DFT results

| Crystal | Symmetry | Functional | L* value | CIE 1976 a* coordinate | CIELAB b* | Chroma in the CIE L*a*b* colour space |
|---|---|---|---|---|---|---|
| Ra2AmOsO6 | Fm-3m | DFT-r2SCAN | 44 | -10 | -3 | 10 |
| Sr₂Au₄GaGe₃ | No. 115 | DFT-r2SCAN | 78 | 0.00 | 4 | 4 |